Simulation summary

crystal & space group & system & theory & remark & result \\
\hline
Sr2NiO3Cl (100) surface & P4/nmm & film thickness 7.6 Å & HISS & - & largest on-site spin moment 1.180 μB \\
Co3TlInO8 & Cm & - & DFT-HSE06 & - & largest on-site spin moment 0.394 μB; ΔE_mix vs. C2/m Co3In2O8 and C2/m Co3Tl2O8 -2.162 meV/atom \\
Be3N2 & - & (10-10) film, about 7 Å thick, with Mn for the outermost Be & DFT-r2SCAN & - & largest on-site spin moment 3.877 μB \\
ordered MoS1.5Te0.5 & Pmm2 & Fe substituting for Mo (site 4 of 4), 1/8 substitution & rVV10 & - & largest on-site spin moment 1.865 μB \\
K2CdN12 & C2/m & neutral K vacancy, 45-atom host supercell & vdW-DF2 & - & largest on-site spin moment 0.053 μB \\
NpSe3 & P21/m & two-dimensional crystal, 2 ML & HSE06+D3(BJ) & - & largest on-site spin moment 3.094 μB \\
praseodymium oxyiodide & Cmme & - & LDA+U & - & largest on-site spin moment 1.889 μB \\
copper metasilicate & Pmma & - & PBEsol+SOC & not the ground state & largest on-site spin moment 0.634 μB; maximum absolute local orbital moment 0.065 μB \\